First-principles data

Within GW (G₀W₀@PBE), rutile-type ZrO2 is found to have a calculated E_gap of 5.17 eV. In the lab, ZrO2 (phase not stated) shows a band gap of 5.68 eV.

monoclinic RuPdSi2 [P21/m, #11] (+2% (001) biaxial strain) was studied in DFT-PBE, where its calculated E_gap equals 0.00 eV.